Computed values

constrained RPA (on r²SCAN's bands without spin) predicts that orthorhombic V₂CaO₅ (Pmmn) (bands: r2scan) has a repulsion U in the frontier d bands by constrained RPA of 2.9 eV, a ratio U/W of the frontier d bands by constrained RPA of 2.33 and a ratio of the cost of moving an electron between two ions to its orbitals' spread by hopping of 2.38.
constrained RPA (on PBEsol's bands without spin) predicts that CuSbF5 (P21) has a repulsion U in the frontier d bands by constrained RPA of 3.2 eV, a ratio U/W of the frontier d bands by constrained RPA of 2.38 and a ratio of the cost of moving an electron between two ions to its orbitals' spread by hopping of 2.29.
constrained RPA (on r²SCAN's bands without spin) gives orthorhombic TiCsBr₄ (Cmcm) (bands: r2scan) a repulsion U in the frontier d bands by constrained RPA of 3.4 eV, a Hund's coupling J in the frontier d bands by constrained RPA of 0.37 eV, a ratio U/W of the frontier d bands by constrained RPA of 3.59 and a ratio of the cost of moving an electron between two ions to its orbitals' spread by hopping of 3.94.
constrained RPA (on PBEsol's bands without spin) gives orthorhombic lithium cuprate (Immm) a repulsion U in the frontier d bands by constrained RPA of 3.5 eV, a ratio U/W of the frontier d bands by constrained RPA of 3.11 and a ratio of the cost of moving an electron between two ions to its orbitals' spread by hopping of 4.27.
constrained RPA (on PBEsol's bands without spin) predicts that tetragonal VCsOF₃ (P4bm) has a repulsion U in the frontier d bands by constrained RPA of 3.9 eV, a ratio U/W of the frontier d bands by constrained RPA of 4.89 and a ratio of the cost of moving an electron between two ions to its orbitals' spread by hopping of 4.57.
constrained RPA (on PBEsol's bands without spin) gives tetragonal NbKOF₃ (P4mm) a repulsion U in the frontier d bands by constrained RPA of 5.2 eV, a ratio U/W of the frontier d bands by constrained RPA of 2.86 and a ratio of the cost of moving an electron between two ions to its orbitals' spread by hopping of 2.87.
constrained RPA (on PBEsol's bands without spin) predicts that monoclinic copper bismuthate (C2/c) has a repulsion U in the frontier d bands by constrained RPA of 2.0 eV, a ratio U/W of the frontier d bands by constrained RPA of 1.84 and a ratio of the cost of moving an electron between two ions to its orbitals' spread by hopping of 2.33.
constrained RPA (on PBEsol's bands without spin) gives orthorhombic CoLi₂Br₂Cl₂ (Cmmm) (bands: pbesol) a repulsion U in the frontier d bands by constrained RPA of 4.2 eV, a Hund's coupling J in the frontier d bands by constrained RPA of 0.51 eV, a ratio U/W of the frontier d bands by constrained RPA of 2.64 and a ratio of the cost of moving an electron between two ions to its orbitals' spread by hopping of 7.72.
constrained RPA (on r²SCAN's bands without spin) predicts that tetragonal lithium chromate(V) (I4̄2m) (bands: r2scan) has a repulsion U in the frontier d bands by constrained RPA of 4.6 eV, a Hund's coupling J in the frontier d bands by constrained RPA of 0.42 eV, a ratio U/W of the frontier d bands by constrained RPA of 12.19 and a ratio of the cost of moving an electron between two ions to its orbitals' spread by hopping of 10.19.